formula	symmetry	system	theory	remark	result
orthorhombic AlPdLu	Pnma	-	DFT-HSE06	-	calculated E_gap 0.00 eV
rhombohedral AgPd4	R-3m	-	PBEsol+DMFT	-	maximum long-time d-shell magnetic moment in the paramagnetic phase 0.156 μ_B; max. instantaneous d moment 0.745 μ_B; quasiparticle mass enhancement 1/Z 1.272
triclinic ScHf3Ge4Sb4	P-1	-	DFT-r2SCAN	-	volume 20.8 A^3/atom
trigonal Mg7CdS6Se2	P3m1	+2% biaxial strain in the (0001) plane	DFT-HSE06	-	calculated minimum direct band gap 3.409 eV; hole effective mass (harmonic mean over directions) 0.723 m_0; ΔE vs. the undeformed cell 5.831 meV per atom; direction-averaged in-plane stress σip (positive for tension) 1.986 GPa
Ba4SrMgN2Bi2	Cmmm	-	SevenNet-0 (machine-learned potential)	-	bulk modulus B 39 GPa
orthorhombic ScOF	Pmmn	-	DFT-PBEsol	doubtful	effective mass of electrons 1.75 m_0
tetragonal ordered Mg0.25Zn0.75Pd	P4/mmm	-	DFT-HSE06	-	ΔHf -0.77 eV/atom
Zn3MgO	Pm-3m	-	DFT-HSE06	-	calculated E_gap 0.00 eV
orthorhombic PtCoMg4Ba2	Amm2	Amm2 order with 44% unlike pairs	PBEsol+DMFT	-	calculated E_gap 0.00 eV
Ir7Ni	Fm-3m	+3% uniaxial strain along [110], other dimensions held	PBEsol+DMFT	-	calculated E_gap 0.00 eV
C4H10N2O4	Pccn	-2% biaxial strain in the (010) plane	rVV10	-	ΔE vs. the undeformed cell 0.670 meV per atom; direction-averaged in-plane stress σip (positive for tension) -0.654 GPa
IrNi6Au	P4/mmm	-	PET-OMat-S (machine-learned potential)	-	volume 12.2 A^3/atom
rhombohedral AlGa4In2Sb7	R3m	+1.5% biaxial strain in the (11-20) plane	PET-MAD-S 1.6 (machine-learned potential)	-	volume 31.4 A^3/atom
tetragonal PbGeS2	P4/mmm	-	GAM	-	ΔHf -0.19 eV/atom
PbSi4C	P3m1	-	DFT (LDA)	-	volume 17.8 A^3/atom
HfZr2Pd4As4	Pm	+2.25% uniaxial strain along [001]	TPSS	doubtful: the average over energy may be far from the value at the Fermi level itself, and can even change the other way	DOS within ~0.4 eV of EF 0.242 states/eV per atom
trigonal Al10WTi	P312	+1.5% biaxial strain in the (0001) plane, other dimensions held	DFT-HSE06	doubtful	largest atomic spin magnetic moment 0.888 μ_B
cubic Pd7Co	Fm-3m	-	SevenNet-0 (machine-learned potential)	without LO-TO splitting	highest Γ-point phonon frequency 195 cm-1
trigonal NiPt2Hf3Si3	P3m1	-	DFT-HSE06	-	calculated E_gap 1.22 eV
orthorhombic CuAgIrCo	Pmm2	-	DFT-PBEsol	-	magnetization M 0.49 μB per atom
orthorhombic AlYGeO5	Pbam	+4.5% biaxial strain in the (010) plane, other dimensions held	DFT-PBEsol	-	effective mass of electrons 0.39 m_0
orthorhombic Ge4SPoTe2	Fmm2	-	DFT-HSE06	-	calculated E_gap 0.45 eV
Zn2SiSe4	Fd-3m	-	WC	-	ΔHf -0.34 eV/atom
orthorhombic Zn6Au2AgTa3	Cmmm	-	r²SCAN+rVV10	-	calculated E_gap 0.00 eV